Formula  Symmetry  Case  Theory  Remark  Result
Pt$_{2}$NiAg  R-3m, rhombohedral  -  DFT-r2SCAN  -  E$_{form}$ -0.08 eV/atom
Ag4Sn  I4/m  (110) surface, 9.2 Å film  HISS  doubtful: it includes the strain energy of another functional's geometry  E$_{surf}$ 0.89 J/m^2
Fe$_{5}$Sn  C2/m, monoclinic  -  DFT-PBEsol  -  bulk modulus B 173 GPa
La$_{5}$Ru$_{2}$Ga  Fmmm, orthorhombic  $\mathrm{Lu_{La}}$ (site 1 of 3), 1 out of 20  rev-vdW-DF2  doubtful: it includes the strain energy of another functional's geometry  energy of substitution -0.39 eV
Zr$_{3}$TaMn$_{8}$  Cm, monoclinic  $\mathrm{Re_{Mn}}$ (site 3 of 4), 1 out of 24  DFT-PBEsol  -  electronic DOS in a window of about ±0.4 eV centered on the Fermi energy 1.243 states/eV per atom; degree of spin polarisation around E$_{F}$ 18.77 %; net magnetic moment of the simulation cell (spin only) 16.68 μ_B; largest on-site spin moment 1.009 μ_B
epsilon-indium monoselenide  -  2D sheet, 2-layer-thick film  rev-vdW-DF2  -  IP 5.82 eV
Ba$_{3}$Sr$_{3}$Ca$_{8}$  P-1, triclinic  $\mathrm{Ba_{Ca}}^{0}$ (next to 4 Ba, 6 Ca and 2 Sr), 28-atom host supercell, chemical potentials taken from the elemental phases  DFT (LDA)  doubtful: it includes the strain energy of another functional's geometry  formation enthalpy -0.17 eV
WCo$_{2}$Al  P4/mmm, tetragonal  (110) surface plane, film 5.7 angstroms in thickness  DFT-PBEsol  -  E$_{surf}$ 3.04 J/m^2
NbPtSi  Pnma  Ir substituting for Pt, 1 in 8  DFT-HSE06  -  electronic DOS in a window of about ±0.4 eV centered on the Fermi energy 0.392 states/eV per atom
Pt$_{2}$Ni$_{8}$Ga  C2/m, monoclinic  (110) surface plane, film 3.5 angstroms in thickness  HISS  -  workfunction 4.51 eV
RuAl2  I4/mmm  Sb substituting for Al, 1 in 32  DFT-PBEsol  -  energy of substitution 1.87 eV
RaPbTeO6  P312  (11-20) surface, 11.0 Å film  DFT-PBEsol  doubtful: the cell isn't fully relaxed  conduction band minimum below the vacuum level 5.36 eV
Li$_{2}$IrBr$_{6}$  P-31m, trigonal  -  DFT-PBEsol  -  net magnetization 0.07 Bohr magnetons per atom
MnAlSi  I4mm, tetragonal  -  optPBE-vdW  -  lowest zone-centre optic mode frequency (negative when imaginary) 284.2 cm⁻¹
orthorhombic indium vanadate  -  $\mathrm{Ga_{V}}$, 1 out of 6  r2SCANh  -  calculated maximum bandgap in the neighbourhood of the Fermi energy 2.398 eV; calculated energy gap between occupied and unoccupied states 2.398 eV; net magnetic moment of the simulation cell (spin only) 2 μ_B; largest on-site spin moment 0.825 μ_B
Cs$_{2}$HfF$_{4}$Cl$_{2}$  C2/m, monoclinic  $\mathrm{Vac_{F}}^{0}$, periodic cell with 36 atoms  DFT-PBEsol  -  net magnetic moment of the simulation cell (spin only) 1 μ_B
ZnGePAs  Cc, monoclinic  -  DFT-PBEsol  -  calculated maximum bandgap in the neighbourhood of the Fermi energy 0.762 eV; calculated energy gap between occupied and unoccupied states 0.762 eV
monoclinic RbLi2AcBiSb  C2/m  -  DFT-PBEsol  -  E$_{form}$ -0.74 eV/atom
BaSr2Pd2  Cmc21  (100) surface, 4.5 Å film  DFT (LDA)  -  workfunction 1.12 eV
Mn$_{3}$Ru$_{3}$ZnP$_{4}$  P-6m2, hexagonal  $\mathrm{As_{P}}$ (9-fold site), 1 out of 12  r2SCAN+rVV10  -  energy of substitution 1.02 eV
Ti$_{6}$C$_{5}$  C2/m, monoclinic  (110) surface plane, film 4.4 angstroms in thickness  vdW-DF3-opt1  -  calculated bandgap energy 0.00 eV
NiC2N2S2  C2/m  neutral N-on-S antisite, 42-atom cell, from the pure elements  r2SCAN+rVV10  -  formation enthalpy 1.88 eV
ordered CdS0.2Se0.2Te0.6  Cm  neutral vacant Cd site (next to 1 Se and 3 Te), 30-atom cell  MS1  -  net magnetic moment of the simulation cell (spin only) 0.098 μ_B; largest on-site spin moment 0.033 μ_B
Rh$_{5}$PtNi$_{2}$  Cm, monoclinic  -  DFT-PBEsol  -  calculated bandgap energy 0.00 eV